DFT results

[HSE] α'-distrontium silicate: calculated Eg = 6.2 eV
[r²SCAN+U] SrCo4O8 (space group C2/m): largest atom-resolved magnetic moment = 1.03 Bohr magnetons, volume magnetization μ0M = 0.00 T, FM stabilisation energy against the most favourable competing order = -20 meV per magnetic atom
[r²SCAN] MnAlGe (space group Fdd2): largest atom-resolved magnetic moment = 2.56 Bohr magnetons, volume magnetization μ0M = 0.00 T, absolute value of the spin polarization at EF = 0.00 %, FM stabilisation energy against the most favourable competing order = -101 meV per magnetic atom [expt.: MnAlGe (Cu2Sb type, P4/nmm): ordered moment 1.7 μB (for Mn, M(I) site); MnAlGe (P4/nmm): saturation magnetisation 0.36 T]
[r²SCAN] HfSi₂O₆ (space group C2/c): bulk modulus = 106 GPa
[r²SCAN] Ni₄CaAs₂ (space group P4₂/mnm): heat of formation = -0.5 eV atom⁻¹
[r²SCAN] MnCu₄Se₄ (space group I4̄2m): largest atom-resolved magnetic moment = 3.75 Bohr magnetons, volume magnetization μ0M = 0.21 T, absolute value of the spin polarization at EF = 52 %, FM stabilisation energy against the most favourable competing order = 23 meV per magnetic atom
[r²SCAN+rVV10] Y₂TeS₂ (space group Immm): calculated minimum direct energy gap = 2.40 eV
[PBEsol+DMFT at 600 K with a fixed double counting, paramagnetic] NbCrCo (space group Amm2): DMFT spectral gap in the paramagnetic state = 0.0 eV, m*/m_DFT from DMFT = 1.30, DMFT-calculated electronic heat capacity coefficient per f.u. = 12.4 mJ/(mol K²), largest unscreened (instantaneous) local moment along one axis within DMFT = 2.15 Bohr magnetons, largest screened local moment along one axis from paramagnetic DMFT = 0.60 Bohr magnetons